First-principles data

According to rev-vdW-DF2, the reaction Al(C2H5)2(Cp)* → Al(C2H5)(Cp)* + C2H5* on Al/Sc-terminated Al3Sc(111) (remark: this method missed its lab check) has an activation energy (Ea) relative to the adsorbed reactant state of 0.44 eV and a transition-state energy relative to the gas-phase reactant of -1.15 eV.